Task: estimate the SevenNet-0 (machine-learned potential) result for Ca$_{4}$MgTeS$_{4}$ in Immm.
Answer: modulus of rigidity (Hill average) 24.23 GPa, Hill Young's modulus E$_{H}$ 62.76 GPa, highest Γ-point phonon frequency of the simulation cell 275.5 cm-1, Poisson's ratio ν$_{H}$ in the Hill approximation 0.295, isotropic aggregate V$_{P}$ 5.229 km/s and aggregate shear-wave velocity V$_{S}$ 2.818 km/s